GGA-PBE gives triclinic ordered CoNiSi0.5Ge1.5 [No. 1] (2 + 2 superlattice) a density ρ of 7.618 g/cm³, a ⟨dNN⟩ of 2.328 angstrom, a lattice parameter along the a axis of 5.357 angstrom, a lattice constant b of 5.959 angstrom, a c lattice constant of 6.573 angstrom and an average distance from Ni to its 10 nearest neighbors of 2.577 angstrom. r²SCAN+rVV10 gives orthorhombic MnFe3Ni3Co [No. 38] (1 + 1 superlattice) a density of electronic states g(E) within roughly 0.4 eV on either side of the Fermi level of 0.888 states/eV per atom, a spin polarization near EF of -69.42 % and a largest on-site spin moment of 3.499 μB.